DFT results

compound	symmetry	functional	remark	top zone-centre optical mode [1/cm]
Ca₃CdNb₂O₉	P3̄m1, trigonal	PBEsol	without LO-TO splitting	880